DFT results

- SrH2 [Fm-3m]: PBE+D3(BJ) polycrystalline longitudinal sound velocity 4.853 km s⁻¹, aggregate shear-wave velocity VS 2.906 km s⁻¹, θD from the mean sound velocity 377.4 K